First-principles data

Compound  System  Functional  Remark  Length of the new Si-As bond in the product (shorter of two) [Å]  Length of the new Si-As bond in the product (longer of two) [Å]
clean (001) surface of GaAs in the c(4×4)β structure  reaction Si2H6(g) → SiH3* + SiH3* (dissociative adsorption) at the two atoms of one dimer (bare As and bare As), middle dimer in its block, cell area 1.28 nm²  r²SCAN+rVV10  other bonds change too  2.37  2.42